Calculations on orthorhombic BaAu2SiS4 [C2221] with r2SCANh yield a calculated band gap of 1.95 eV. Calculations on rhombohedral HgNiO2 [R-3m] (temperature: 300) with r2SCAN+U (remark: without scattering by spins) yield a r2SCAN+U Boltzmann-transport lattice thermal conductivity κl along the highest-κ direction at 300 K of 29.69 W/m·K, an average lattice thermal conductivity of the isotopically pure crystal at 300 K (BTE, r2SCAN+U) of 21.94 W/m·K, a κph,a (300 K, r2SCAN+U BTE) of 17.28 W/m·K, a r2SCAN+U phonon thermal conductivity in the b direction at 300 K from the Boltzmann transport equation of 17.28 W/m·K and a lattice thermal conductivity along the c axis at 300 K (BTE, r2SCAN+U) of 29.69 W/m·K. Calculations on tetragonal Fe2VF6 [P42/mnm] with r2SCAN+U yield an incompressibility of 107 GPa. With r²SCAN, we obtain for monoclinic Sr4IrIn [C2/c] a spectral width of the hyperbolic region of 0.00 eV, a C* of 7, a L* of 77, a CIELAB red–green component of 3, a color coordinate b* of 7 and a minimum plasma energy over polarizations of 1.70 eV. With r²SCAN, we obtain for the (001) triclinic YBi5Ti3MoO18 surface [P1] a specific surface energy of 0.99 J m-2. With HSE, we obtain for orthorhombic Th3SnO8 [Pca21] a ΔEf of -3.42 eV/atom. With r2SCAN+rVV10, we obtain for trigonal K2Cd2W2Te4Br3Cl3 [P3] a net magnetization of 0.00 μ_B/atom. Calculations on PKU-5 (Al4B6O15) with r²SCAN yield an αV/3 at 300 K (r2SCAN, full QHA) of 4.1 ×10⁻⁶ K⁻¹ and a fraction of the positive contribution to thermal expansion canceled by modes with negative Grüneisen parameters at 300 K (r2SCAN) of 4 %.